Simulation summary

| crystal | symmetry | system | theory | result |
|---|---|---|---|---|
| cubic Ni4 Sn1 Zr1(100) surface | F-43m | - | RPBE | RPBE-calculated chlorine adsorption energy ΔE_Cl* -1.91 eV; RPBE-calculated adsorption energy E_ads for OH -1.45 eV; ΔE(*Cl) − ΔE(*OH) (GGA-RPBE) -0.46 eV |
| Mg7ZnSb8F40 | P1 | - | r²SCAN | magnetic moment 0.00 μ_B/atom |
| rhombohedral In2 Mg3 Sc3 | R3m | - | r2SCAN+rVV10 | volumetric mass density 4.14 g cm⁻³; energy relative to the most stable decomposition products 43 meV per atom; atomization energy per atom 3.22 eV/atom; electronic density of states at the Fermi level N(EF) 0.44 per eV per atom |
| tetragonal Co8 Pt1 | I4/mmm | - | r²SCAN | magnetic moment 1.72 μ_B/atom |
| BiIrSe | P213 | - | HSE06 | formation energy from the elements -0.41 eV/atom |
| LuAP perovskite | - | start: r²SCAN | G0W0@r2SCAN | lowest direct bandgap relative to the fundamental bandgap (one-shot GW from r2SCAN) 0.00 eV |
| hexagonal Ga2 Ta1 | P6222 | - | r²SCAN | magnetic moment 0.00 μ_B/atom |
| monoclinic C3 Ta1 Ti5 | C2/m | F interstitial (F_i) | r²SCAN | binding energy of a single interstitial F atom 3.58 eV; relaxation volume of one F interstitial 3.1 Å^3; change in total magnetic moment of the cell on adding one F atom 0.00 μ_B |